| Formula | System | Theory | Remark | Result |
|---|---|---|---|---|
| (111) surface of silicon with one Cl atop every top-layer Si atom | etch step (*Si)2SiCl2 + F2(g) → (*Si)SiCl2F + *SiF (F2 breaking the Si-Si back bond; once the site has reacted with 1 Cl2), 1.15 nm² cell | r2SCAN+rVV10 | an adsorbed atom starts beneath the surface; includes the strain of a crowded layer; other bonds change too | zero-point correction to the reaction energy (from the separated reactants to the product) 0.07 eV |
| otherwise clean Si(001)-2×1 | reaction H* + Cl* → HCl(g) (recombinative desorption) at the two atoms of one dimer (Si-H and Ge-Cl), 2.36 nm² cell | r2SCAN+rVV10 | - | zero-point correction to the reaction energy (to the separated products) -0.08 eV |